Calculated properties

(100) silicon with a 2×1 dimer reconstruction and every dimer atom singly F-terminated, etch step (*Si)SnF3 + *Si-F → *Si + *Si + SnF4(g) (SnF4 leaving, with a neighbour's F; once the site has reacted with 2 F2; Sn in place of the reacting Si atom), 1.18 nm² surface cell by r²SCAN+rVV10 (remark: its k-points omit Γ, so the gap may be too wide; may include the relief of strain in an etched pit) → highest occupied level of the slab (after the step, with any gaseous product gone, relative to vacuum) -6.70 eV, lowest unoccupied level of the slab (after the step, with any gaseous product gone, relative to vacuum) -5.78 eV
(101)-oriented α-cristobalite SiO<sub>2</sub> with 4.9 single surface silanol groups per square nanometer, etch step (*O)Si(OH)3 + HF(g) → *OH + SiF(OH)3(g) (HF breaking the last Si-O back bond; once the site has reacted with 2 H2O), 1.63 nm² surface cell by r²SCAN+rVV10 → highest occupied level of the slab (before the step, relative to vacuum) -8.26 eV, lowest unoccupied level of the slab (before the step, relative to vacuum) -1.62 eV, change in the cell's outward dipole (at the transition state, from the surface before the step) -0.09 e Å